compound, case, functional, remark, result
low-density amorphous InGaZnO₄ (5.24 g/cm³), "O atom (bonded to 2 In and 2 Zn; 3.19 Å from the defect) at an O vacancy holding one H (charge -1; as H on metal; the missing O was bonded to 2 In and 2 Zn; nearest metals Zn at 2.1 Å, In at 2.2 Å, In at 2.3 Å, Zn at 2.3 Å and Ga at 3.4 Å)", LAK on r²SCAN geometries, "such values missed their lab check; a learned potential made the glass; it may ionize in a larger cell; metals trap two of the electrons, and in HSE06 such forms are almost never as stable as charge +1; the sign means little, as η is near 1", quadrupole coupling C_Q of ¹⁷O 1.70 MHz
clean (0001) facet of Ru, "reaction [C6H17N2Si]* + Ru(EtCp)2 → EtCp* + [C6H17N2Si]Ru(EtCp)* (Ru(EtCp)2 = bis(ethylcyclopentadienyl)ruthenium) at a full inhibitor layer of bis(dimethylamino)dimethylsilane (bound by SiMe2(NMe2)2 → SiC6H17N2* + ½ H2; 1.9 per nm²), A = 1.57 nm², P = 10 Pa", transition-state theory on r²SCAN+rVV10, "not checked against measurements; a structure isn't fully relaxed; from a constrained structure, not a true saddle; the final products' energy is unknown; with estimated vibrations", "log10 of the net rate per site in s⁻¹, ignoring competing reactions (150 °C) -43.9; log10 of the net rate per site in s⁻¹, ignoring competing reactions (250 °C) -35.8; log10 of the net rate per site in s⁻¹, ignoring competing reactions (350 °C) -30.3"